DFT results

t-HfO2:Ga (P42/nmc) with 18.8% Ga on the cation sublattice and 4.69% charge-compensating V_O on the O sublattice, zero stress, one Hf26Ga6O61 special quasirandom structure (SQS) by GGA-PBEsol (remark: not checked against measurements; the tetragonal cell is distorted, and is tetragonal only on average) → shortest axis of the pseudocubic unit cell 5.031 Å, intermediate-length cell edge in the pseudocubic setting 5.061 Å, longest pseudocubic lattice parameter 5.141 Å
tetragonal (P42/nmc) ZrO2 with Ba on 6.25% of the cation sites and compensating vacancies on 3.12% of the O sites, clamped to the polar phase's (111) plane at +2% biaxial strain, in its own lowest orientation, one quasi-random Zr30Ba2O62 cell by GGA-PBEsol (remark: not checked against measurements; the tetragonal cell is distorted, and is tetragonal only on average) → shortest axis of the pseudocubic unit cell 5.148 Å, intermediate-length cell edge in the pseudocubic setting 5.169 Å, longest pseudocubic lattice parameter 5.232 Å
Ti-doped tetragonal HfO2 (P42/nmc) with 3.12% of the cation sites substituted, zero stress, one Hf31TiO64 special quasirandom structure (SQS) by r²SCAN (remark: not checked against measurements) → shortest axis of the pseudocubic unit cell 5.054 Å, intermediate-length cell edge in the pseudocubic setting 5.054 Å, longest pseudocubic lattice parameter 5.203 Å
tetragonal P42/nmc phase of Hf0.5Zr0.5O2 with La (12.5% of cation sites) and Ti (6.25% of cation sites), charge-balanced by vacancies on 3.12% of the O sublattice, zero stress, one Hf13Zr13La4Ti2O62 special quasirandom structure (SQS) by r²SCAN (remark: not checked against measurements; the tetragonal cell is distorted, and is tetragonal only on average) → shortest axis of the pseudocubic unit cell 5.147 Å, intermediate-length cell edge in the pseudocubic setting 5.166 Å, longest pseudocubic lattice parameter 5.223 Å
Pb-doped antipolar orthorhombic Pbca ZrO2 with 3.12% Pb on the cation sites and 1.56% charge-compensating O vacancies on the O sites, zero stress, one Zr31PbO63 special quasirandom structure (SQS) by r²SCAN+rVV10 (remark: not checked against measurements) → shortest axis of the pseudocubic unit cell 5.026 Å, intermediate-length cell edge in the pseudocubic setting 5.104 Å, longest pseudocubic lattice parameter 5.276 Å
non-polar orthorhombic Hf0.25Zr0.75O2 (space group Pbcn) doped with 3.12 cat.% Ce, zero stress, one Zr24Hf7CeO64 special quasirandom structure (SQS) by r²SCAN+rVV10 → shortest axis of the pseudocubic unit cell 5.017 Å, intermediate-length cell edge in the pseudocubic setting 5.195 Å, longest pseudocubic lattice parameter 5.637 Å
barium-doped HfO2, monoclinic P21/c polymorph, 3.12% cation-site substitution, 1.56% of O sites vacant as compensation, in-plane lattice fixed to the polar phase's (001) plane at -3% biaxial strain, most stable orientation of this phase, one Hf31BaO63 special quasirandom structure by r²SCAN (remark: not checked against measurements) → shortest axis of the pseudocubic unit cell 4.882 Å, intermediate-length cell edge in the pseudocubic setting 5.111 Å, longest pseudocubic lattice parameter 5.413 Å
monoclinic P21/c HfO2, in-plane lattice fixed to the polar phase's (001) plane at -3% biaxial strain, most stable orientation of this phase by GGA-PBEsol (remark: not checked against measurements) → shortest axis of the pseudocubic unit cell 4.867 Å, intermediate-length cell edge in the pseudocubic setting 5.071 Å, longest pseudocubic lattice parameter 5.392 Å
lanthanum and gadolinium co-doped monoclinic HfO2 (P21/c) on 3.12% and 3.12% of cation sites respectively, with 1.56% of O sites vacant for charge compensation, zero stress, one Hf30LaGdO63 special quasirandom structure (SQS) by DFT-LDA (remark: not checked against measurements) → shortest axis of the pseudocubic unit cell 5.072 Å, intermediate-length cell edge in the pseudocubic setting 5.169 Å, longest pseudocubic lattice parameter 5.234 Å
monoclinic P21/c Hf0.5Zr0.5O2, in-plane lattice fixed to the polar phase's (011) plane at 0% biaxial strain, most stable orientation of this phase, one Hf16Zr16O64 special quasirandom structure by DFT-LDA (remark: not checked against measurements) → shortest axis of the pseudocubic unit cell 5.057 Å, intermediate-length cell edge in the pseudocubic setting 5.198 Å, longest pseudocubic lattice parameter 5.343 Å
antipolar orthorhombic (Pbca) HfO2 with Si on 6.25% of the cation sites, clamped to the polar phase's (001) plane at 0% biaxial strain, in its own lowest orientation, one quasi-random Hf30Si2O64 cell by r²SCAN (remark: not checked against measurements) → shortest axis of the pseudocubic unit cell 4.997 Å, intermediate-length cell edge in the pseudocubic setting 5.019 Å, longest pseudocubic lattice parameter 5.298 Å
tetragonal (P42/nmc) Hf0.5Zr0.5O2 with In on 12.5% of the cation sites and compensating vacancies on 3.12% of the O sites, stress-free, one quasi-random Hf14Zr14In4O62 cell by r²SCAN (remark: not checked against measurements; the tetragonal cell has distorted in this method) → shortest axis of the pseudocubic unit cell 5.097 Å, intermediate-length cell edge in the pseudocubic setting 5.120 Å, longest pseudocubic lattice parameter 5.192 Å
tetragonal polymorph of Hf0.25Zr0.75O2 (P42/nmc), zero stress, one Zr24Hf8O64 special quasirandom structure (SQS) by DFT-LDA → shortest axis of the pseudocubic unit cell 5.024 Å, intermediate-length cell edge in the pseudocubic setting 5.024 Å, longest pseudocubic lattice parameter 5.109 Å
antipolar orthorhombic (Pbca) HfO2 with Mg on 3.12% of the cation sites and compensating vacancies on 1.56% of the O sites, clamped to the polar phase's (111) plane at +1% biaxial strain, in its own lowest orientation, one quasi-random Hf31MgO63 cell by DFT-LDA (remark: not checked against measurements) → shortest axis of the pseudocubic unit cell 4.981 Å, intermediate-length cell edge in the pseudocubic setting 5.026 Å, longest pseudocubic lattice parameter 5.201 Å
tetragonal polymorph of HfO2 (P42/nmc) with 6.25% of its cation sites taken by La and 3.12% by Mo, zero stress, one Hf29La2MoO64 special quasirandom structure (SQS) by r²SCAN+rVV10 (remark: not checked against measurements; the tetragonal cell is distorted, and is tetragonal only on average) → shortest axis of the pseudocubic unit cell 5.102 Å, intermediate-length cell edge in the pseudocubic setting 5.110 Å, longest pseudocubic lattice parameter 5.186 Å
Ca-doped antipolar orthorhombic Pbca HfO2 with 3.12% Ca on the cation sites and 1.56% charge-compensating O vacancies on the O sites, in-plane lattice fixed to the polar phase's (001) plane at +1% biaxial strain, most stable orientation of this phase, one Hf31CaO63 special quasirandom structure by GGA-PBEsol (remark: not checked against measurements) → shortest axis of the pseudocubic unit cell 4.967 Å, intermediate-length cell edge in the pseudocubic setting 5.071 Å, longest pseudocubic lattice parameter 5.285 Å
t-ZrO2:Y (P42/nmc) with 6.25% Y on the cation sublattice and 1.56% charge-compensating V_O on the O sublattice, in-plane lattice fixed to the polar phase's (111) plane at -2% biaxial strain, most stable orientation of this phase, one Zr30Y2O63 special quasirandom structure by GGA-PBEsol (remark: not checked against measurements) → shortest axis of the pseudocubic unit cell 5.067 Å, intermediate-length cell edge in the pseudocubic setting 5.077 Å, longest pseudocubic lattice parameter 5.176 Å
antipolar orthorhombic (Pbca) Hf0.5Zr0.5O2 with Ce on 6.25% of the cation sites, clamped to the polar phase's (001) plane at -3% biaxial strain, in its own lowest orientation, one quasi-random Hf15Zr15Ce2O64 cell by r²SCAN (remark: not checked against measurements) → shortest axis of the pseudocubic unit cell 4.926 Å, intermediate-length cell edge in the pseudocubic setting 5.127 Å, longest pseudocubic lattice parameter 5.315 Å
t-phase Hf0.5Zr0.5O2 (P42/nmc) doped with 6.25% Ga (cation-site basis) and 3.12% F (anion-site basis), zero stress, one Hf15Zr15Ga2O62F2 special quasirandom structure (SQS) by r²SCAN (remark: not checked against measurements) → shortest axis of the pseudocubic unit cell 5.075 Å, intermediate-length cell edge in the pseudocubic setting 5.079 Å, longest pseudocubic lattice parameter 5.226 Å
tetragonal P42/nmc phase of ZrO2 with Al (6.25% of cation sites) and Ga (6.25% of cation sites), charge-balanced by vacancies on 3.12% of the O sublattice, zero stress, one Zr28Al2Ga2O62 special quasirandom structure (SQS) by DFT-LDA (remark: not checked against measurements; the tetragonal cell is distorted, and is tetragonal only on average) → shortest axis of the pseudocubic unit cell 5.005 Å, intermediate-length cell edge in the pseudocubic setting 5.029 Å, longest pseudocubic lattice parameter 5.107 Å
P21/c monoclinic phase of HfO2 with Si dopants on 6.25% of cation sites and Ce co-dopants on 6.25%, zero stress, one Hf28Si2Ce2O64 special quasirandom structure (SQS) by DFT-LDA (remark: not checked against measurements) → shortest axis of the pseudocubic unit cell 5.068 Å, intermediate-length cell edge in the pseudocubic setting 5.089 Å, longest pseudocubic lattice parameter 5.296 Å
Lu-doped antipolar orthorhombic Pbca ZrO2 with 12.5% Lu on the cation sites and 3.12% charge-compensating O vacancies on the O sites, zero stress, one Zr28Lu4O62 special quasirandom structure (SQS) by GGA-PBEsol (remark: not checked against measurements) → shortest axis of the pseudocubic unit cell 5.069 Å, intermediate-length cell edge in the pseudocubic setting 5.112 Å, longest pseudocubic lattice parameter 5.239 Å
Ce-doped tetragonal ZrO2 (P42/nmc) with 6.25% of the cation sites substituted, in-plane lattice fixed to the polar phase's (111) plane at +1% biaxial strain, most stable orientation of this phase, one Zr30Ce2O64 special quasirandom structure by r²SCAN+rVV10 (remark: not checked against measurements) → shortest axis of the pseudocubic unit cell 5.118 Å, intermediate-length cell edge in the pseudocubic setting 5.123 Å, longest pseudocubic lattice parameter 5.248 Å
t-Hf0.5Zr0.5O2:Y (P42/nmc) with 6.25% Y on the cation sublattice and 1.56% charge-compensating V_O on the O sublattice, in-plane lattice fixed to the polar phase's (111) plane at +2% biaxial strain, most stable orientation of this phase, one Hf15Zr15Y2O63 special quasirandom structure by r²SCAN+rVV10 (remark: not checked against measurements; the tetragonal cell is distorted, and is tetragonal only on average) → shortest axis of the pseudocubic unit cell 5.106 Å, intermediate-length cell edge in the pseudocubic setting 5.128 Å, longest pseudocubic lattice parameter 5.225 Å